First-principles data

A Ga atom (bonded to 5 O; 3.02 Å from the defect) at an O vacancy holding two H (charge +2; as one H on metal and a hydroxyl; the missing O was bonded to 2 Ga and 1 Zn; nearest metals Ga at 1.8 Å, Ga at 1.9 Å, Zn at 2.5 Å, Zn at 3.9 Å and Ga at 3.9 Å) in InGaZnO₄ (amorphous) was studied in r²SCAN (remark: such values missed their lab check; a learned potential made the glass), where its C_Q (e²qQ/h) of ⁷¹Ga equals 13.0 MHz and its electric-field-gradient (EFG) asymmetry η equals 0.65.